First-principles data

1. pristine InP(110), reaction In(CH3)3(g) → In(CH3)2* + CH3* (dissociative adsorption; In(CH3)2 goes to the P atom and CH3 to the In atom) at two top atoms that face each other across a trough (bare In and bare P), 1.47 nm² surface cell: r²SCAN+rVV10 (remark: the saddle covers only a later part of the step; the saddle may be that of another motion; charges from the smooth valence density) Bader atomic charge on the reacting P centre at the saddle point -0.97 e, Bader atomic charge on the reacting C centre at the saddle point -0.30 e